r2SCAN gives CrTi15N16 [Im-3m, no. 229] a ρ_calc of 5.46 g cm⁻³, a formation energy ΔE_cp relative to the most competing phases of 10 meV atom⁻¹, a crystal binding energy relative to isolated atoms of 6.56 eV per atom and an electronic density of states at the Fermi level N(E_F) of 0.36 per eV per atom.
r2SCAN with the RPA's correction gives B20 cobalt monosilicide [P213, no. 198] an average vacancy-set energy with RPA correction of 1.06 eV.
r2SCAN predicts that Y4In2O9 [P21/c, no. 14] has a ΔE_f of -3.07 eV per atom.
r2SCAN gives TaNiSi [Pnma, no. 62] an elongation of the equilibrium crystal shape of 1.03, a flatness of the Wulff polyhedron of 1.01, a relative area of the most exposed facet family in the Wulff construction of 33 %, a Wulff-shape surface energy Σγ_hkl A_hkl/ΣA_hkl of 2.587 J m⁻², a formation energy at a particle size of 5 nm of -0.445 eV per atom and a particle sphericity from the Wulff construction of 0.95.
r2SCAN predicts that a (301)-oriented surface of Ni5Rh4 [I4/mmm, no. 139] (remark: on (301), O next to Ni, H to Ni and Rh) has a r2SCAN final-state (FS) energy of H2O split into neighbouring adsorbates of -0.90 eV.
r2SCAN predicts that V_N^{0} in Sc3CuN [Imma, no. 74] has a change in total supercell magnetisation on introducing a vacancy of 0.00 μB.
HSE06 predicts that La16Bi15GaO48 [R3, no. 146] has a cell volume per atom of 16.9 Å^3/atom.
r2SCAN+rVV10 predicts that Si3C [P-4m2, no. 115] has a ΔE_f of 0.25 eV per atom.